Calculated properties

With HSEsol, we obtain for trigonal MgHf<sub>2</sub>Ni<sub>4</sub>Al (P-3m1) a density of states within about 0.2 eV of the Fermi energy of 0.458 states/eV per atom. Calculations on a (010)-oriented orthorhombic Co<sub>2</sub>PtNi<sub>3</sub> surface (Amm2) (film thickness 7.7 Å) with DFT (PBEsol) yield a density of states within about 0.2 eV of the Fermi energy of 1.367 states/eV per atom, a spin polarisation near the Fermi level of -78.48 % and a maximum local spin moment of 2.005 μ_B. With DFT (r2SCAN), we obtain for a (100)-oriented tetragonal TaNb<sub>2</sub>CrN<sub>2</sub> surface (P4/nmm) (film thickness 9.2 Å) a density of states within about 0.2 eV of the Fermi energy of 0.589 states/eV per atom. With DFT (PBEsol), we obtain for a (111)-oriented cubic UGe<sub>3</sub> surface (Pm-3m) (film thickness 4.8 Å) a density of states within about 0.2 eV of the Fermi energy of 2.413 states/eV per atom. With AM05, we obtain for a (001)-oriented tetragonal NaPoSe<sub>2</sub> surface (I4<sub>1</sub>/amd) (film thickness 11.9 Å) a density of states within about 0.2 eV of the Fermi energy of 0.250 states/eV per atom. Calculations on a (11-20)-oriented rhombohedral MgSc<sub>4</sub>PdCu<sub>2</sub> surface (R-3m) (film thickness 7.0 Å) with DFT (PBEsol) yield a density of states within about 0.2 eV of the Fermi energy of 1.098 states/eV per atom. With DFT (PBEsol), we obtain for a (10-10)-oriented hexagonal Ti<sub>6</sub>CoSe<sub>2</sub> surface (P-62m) (film thickness 11.9 Å) a density of states within about 0.2 eV of the Fermi energy of 0.928 states/eV per atom, a spin polarisation near the Fermi level of 4.69 % and a maximum local spin moment of 0.447 μ_B. Calculations on PdAu4Ag3 (I4/mmm) with r2SCAN+SOC yield a density of states within about 0.2 eV of the Fermi energy of 0.298 states/eV per atom. Calculations on a (010)-oriented monoclinic Y<sub>5</sub>HfP<sub>6</sub> surface (C2/m) (film thickness 5.9 Å) with hybrid DFT (HSE06) yield a density of states within about 0.2 eV of the Fermi energy of 0.271 states/eV per atom. Calculations on Pd2AgZn6 (P-62m) with hybrid DFT (HSE06) yield a density of states within about 0.2 eV of the Fermi energy of 0.234 states/eV per atom. Calculations on a (100)-oriented tetragonal LaRuFeP<sub>2</sub> surface (I-4m2) (film thickness 7.8 Å) with mTASK yield a density of states within about 0.2 eV of the Fermi energy of 0.534 states/eV per atom. With DFT (r2SCAN), we obtain for the (010) surface of FePd6Au5 (Cmmm) (11.9 Å film) a density of states within about 0.2 eV of the Fermi energy of 0.495 states/eV per atom, a spin polarisation near the Fermi level of -28.84 % and a maximum local spin moment of 3.662 μ_B. Calculations on cubic Pd<sub>3</sub>In (Pm-3m) with DFT (r2SCAN) yield a density of states within about 0.2 eV of the Fermi energy of 0.738 states/eV per atom and a Fermi-surface average of v<sub>F</sub> of 3.740 10⁵ m/s. Calculations on the (001) surface of AuHf (P4/nmm) (18.8 Å film) with rMS-RPBEl yield a density of states within about 0.2 eV of the Fermi energy of 0.578 states/eV per atom. Calculations on a (010)-oriented orthorhombic HfTi<sub>2</sub>N<sub>2</sub> surface (Immm) (film thickness 6.1 Å) with hybrid DFT (HSE06) yield a density of states within about 0.2 eV of the Fermi energy of 0.326 states/eV per atom. With DFT (PBEsol), we obtain for the (110) surface of PuRu (Pm-3m) (7.0 Å film) (remark: doubtful) a density of states within about 0.2 eV of the Fermi energy of 2.918 states/eV per atom, a spin polarisation near the Fermi level of 74.41 % and a maximum local spin moment of 5.118 μ_B. Calculations on tetragonal Sc<sub>4</sub>Zr (I4/m) with DFT (PBEsol) yield a density of states within about 0.2 eV of the Fermi energy of 1.392 states/eV per atom, a polycrystalline shear modulus in the Voigt-Reuss-Hill approximation of 30.86 GPa, a VRH-averaged elastic modulus E of 79.42 GPa, a C11 of 96.48 GPa, a C12 of 42.04 GPa and a C13 of 48.39 GPa. Calculations on the (100) surface of Rh2InP (Pmmn) (5.3 Å film) with DFT (PBEsol) yield a density of states within about 0.2 eV of the Fermi energy of 0.606 states/eV per atom. Calculations on orthorhombic LaPdGaAl<sub>2</sub> (Imm2) with hybrid DFT (HSE06) yield a density of states within about 0.2 eV of the Fermi energy of 0.370 states/eV per atom. With PBEsol+U, we obtain for tetragonal uranium oxyselenide (UOSe) (P4/nmm) (remark: doubtful) a density of states within about 0.2 eV of the Fermi energy of 0.014 states/eV per atom. Calculations on a sheet of HfTaS2Se2 (P2/m) (2 layers) with r2SCAN+rVV10 yield a density of states within about 0.2 eV of the Fermi energy of 0.355 states/eV per atom. With r2SCAN+SOC, we obtain for the (100) surface of YPt2GaGe (P4/nmm) (4.1 Å film) a density of states within about 0.2 eV of the Fermi energy of 0.506 states/eV per atom. With HISS, we obtain for rhombohedral Pd<sub>2</sub>NiGe<sub>4</sub> (R-3m) a density of states within about 0.2 eV of the Fermi energy of 0.284 states/eV per atom. Calculations on a (100)-oriented orthorhombic Mg<sub>8</sub>Pd<sub>2</sub>Sn<sub>3</sub> surface (Cmmm) (film thickness 13.0 Å) with DFT (PBEsol) (remark: doubtful) yield a density of states within about 0.2 eV of the Fermi energy of 0.348 states/eV per atom.